Q: What does r2SCAN+rVV10 give for CoCp2 adsorbed on Si(100)-(2×1), with one Cl on each dimer atom (coverage 0.85 per nm², intact) (remark: the gap nearly closes, so it's sensitive to the cell and method)?
A: The minimum nonbonded H(ads)···Cl(surf) distance is 2.83 angstrom, the largest-magnitude change in Co-C bond length on adsorption (signed) is -0.062 angstrom and the largest-magnitude change in C-C bond length on adsorption (signed) is 0.012 angstrom.